Calculated properties

* TcSb in P6$_{3}$/mmc: DFT-r2SCAN calculated band gap E$_{g}$ 0.00 eV
* RbMgSb in P6$_{3}$/mmc: r2SCAN+rVV10 ΔH$_{f}$ -0.61 eV/atom
* CrVO4-type titanium(III) phosphate: r2SCAN+rVV10 calculated Kane energy at the minimum direct band gap 0.00 eV
* MgGaI$_{3}$ in R$\bar{3}$: DFT-HSE06 calculated band gap E$_{g}$ 3.12 eV